Calculated properties

According to HSE06 hybrid DFT, an O_i-H_i pair in InGaZnO4 (IGZO) (P2/m) (cation-ordered cell, M = 1 μB at charge +2, M = 0 μB at charge +1, metastable structure in charge state +1) (remark: the pair isn't bound at some charges; such values missed their lab check) has a relaxation energy in charge state +1, from the equilibrium geometry of charge state +2 of 1.57 eV.
According to ωB97M-V//PBE0-D3(BJ), the gas-phase reaction Sc(OiPr)3 → ScH(OiPr)2 + Me2CO (remark: not checked against measurements) has a molar enthalpy of reaction, Δ_rH_m, at 298 K of 222.8 kJ/mol, a ΔG_rxn at 298 K and 1 bar of 171 kJ/mol, a ΔG_rxn at 500 K and 1 bar of 134 kJ/mol and a ΔG_rxn at 700 K and 1 bar of 96 kJ/mol.
According to HSE06 hybrid DFT, polar orthorhombic (Pca21) Hf0.5Zr0.5O2 with C on 12.5% of the cation sites (stress-free, one quasi-random Hf14Zr14C4O64 cell, single domain, axis 1 the long one and 3 along the polarization as counted from fluorite) (remark: not checked against measurements; uncertain, as one strain is very soft; functionals disagree widely) has a piezoelectric coefficient d33 of 0.3 pm/V.
At the B2GP-PLYP-D3(BJ)//ωB97X-D3(BJ) level, the gas-phase dissociative ionization e⁻ + YF3 → YF2 + F⁺ + 2 e⁻ (remark: not checked against measurements) shows a 0 K thermochemical limit for the reaction of 24.00 eV.
According to PBE0-D3(BJ)/SMD//B3LYP-D4, the wet-etch step in which aqueous H2O2 breaks the Zr-O bond of the ZrO2 cluster model ZrF3-OZr(OH)3 while keeping its own O-O bond (alternative path (not the lowest found) with the incoming ligand adding to the metal first, 3 extra explicit waters, 1 M etchant) (remark: this method missed its lab check; the metal has fewer neighbors than in many solids, so may react far more easily than its film; the metal may hold too few waters; ωB97M-V's barriers on metals are below measured ones; forms with a further bridge, which can be much lower, were left out) has a ΔG‡(25 °C, largest rise from reactants or any earlier minimum) of 45.8 kJ/mol.
At the HSE06+rVV10 on r2SCAN+rVV10 geometries level, one Pd adatom on freestanding perfect 1H-WSe2 monolayer with the in-plane lattice expanded by 6% biaxially (remark: not checked against measurements; assumes that the spin changes freely) shows an energy barrier for passing through the monolayer from the landing site of 1.49 eV.
According to rev-vdW-DF2//r2SCAN+rVV10, tetrakis(dimethylamido)hafnium adsorbed on a full inhibitor layer of pyridine (bound by pyridine → C5H4N* + H*; 3.8 per nm²) on bare TiSi2 (C54) (001) (surface cell area 1.57 nm²) (remark: not checked against measurements; the slab has a lower form) has a molecular adsorption energy, E(surface + molecule) − E(surface) − E(molecule) of -0.60 eV.
At the HSE06-D3(BJ)//r2SCAN+rVV10 level, the reaction [C4H8O]H* + HfCl4 → [C4H8O]HfCl3* + HCl at a full inhibitor layer of butanal (bound by butanal + H* → C4H9O*; 3.0 per nm²) on hydroxylated monoclinic ZrO2(-111), with 4.5 bridging OH per nm² (1.33 nm² cell) (remark: not checked against measurements; an unconfirmed saddle) shows an apparent barrier (transition state vs. separated reactants) of -1.42 eV and an ETS − EIS, with the adsorbed state as initial state (IS) of 0.32 eV.
At the DFT (PBEsol) level, anatase TiO2 with 2 Sn for Ti in 8 formula units (one quasi-random cell, stress-free, space group C2/m) (remark: not checked against measurements) shows a wavenumber of the lowest-lying optic mode at the Brillouin-zone centre (24-atom cell, no LO–TO splitting) of 54 cm^-1 and a highest optic-mode wavenumber at the Brillouin-zone centre (cell of 24 atoms, LO–TO splitting omitted) of 796 cm^-1.
According to HSE06 ΔSCF on r2SCAN geometries, an In atom (with a share of the trapped electrons; neighbours O at 2.14, 2.17, 2.28, 2.28 and 2.43 Å; nearest metal Zn at 2.78 Å; 1.8 Å from the defect) at an O vacancy (charge 0; the missing O was bonded to 2 In and 1 Zn; nearest metals In at 1.7 Å, Zn at 1.7 Å, In at 1.8 Å, Zn at 3.4 Å and Zn at 3.5 Å) in amorphous In-Zn oxide (In:Zn = 1:1) (remark: not checked against measurements; a learned potential made the glass) has an In 3d core-level shift (CLS) from the mean In binding energy in the pristine film of -0.06 eV.
According to BEEF-vdW on rescaled rev-vdW-DF2 geometries, Zn-doped stepped Ru(10-15) (one substitutional dopant in the top plane) (remark: the same calculation in rev-vdW-DF2 missed its lab check on pure metals) has an energy to replace one ruthenium atom with zinc using the elemental solids as reservoirs of -1.16 eV and a segregation energy E_seg with respect to the same type of site at a depth of 3.9 Å (negative if this site is favoured) of -1.53 eV.
According to scalar-relativistic LDA, an isolated pair of neutral Ba and Lu atoms (lowest electronic state found, relative to the separate atoms) (remark: not checked against measurements) has an energy relative to the separated atoms at R = 0.9 Å of 461.4 eV, an energy relative to the separated atoms at R = 1 Å of 294.8 eV, an energy relative to the separated atoms at R = 1.1 Å of 191.8 eV, an energy relative to the separated atoms at R = 1.2 Å of 127.3 eV, an energy relative to the separated atoms at R = 1.3 Å of 85.78 eV and an energy relative to the separated atoms at R = 1.4 Å of 57.80 eV.